Calculated properties

monoclinic ZrO2 (P21/c), S on O's site, charge +1, spin 1/2, on the O site with 3 Zr at a mean 2.09 Å, about C1 symmetry, nucleus: Zr with 6 O at 2.06 to 2.27 Å and 1 S at 2.45 Å, 2.45 Å from the atom with the most spin | hybrid DFT (HSE06) (remark: this charge is never the stable one; the isotropic part lacks core polarization) | b(⁹¹Zr) (axial hf coupling, A∥ = a + 2b): -3.16 MHz